Calculated properties

formula, case, theory, remark, stable charge across the gap of Al0.25Ga0.75N [e]
N dangling bond plus added H (two Si back-bonds) near the Si3N4/Al0.25Ga0.75N polar-face interfaces, d = 5.3 Å into a-Si3N4 from the metal-polar (0001) Al0.25Ga0.75N interface (#1), HSE06, one site in one model; shallow levels aren't counted; a lower structure may be missing; a form with H as a separate proton is probably lower, 0.00
Ga on Al's site near the interface of Al2O3 on Al0.25Ga0.75N(0001), "2.2 Å into the amorphous Al2O3 from interface 1, the Ga face, (0001), of Al0.25Ga0.75N against Al2O3, at a site bonded to 5 O", r2SCAN, one site in one model; shallow levels aren't counted, 0.00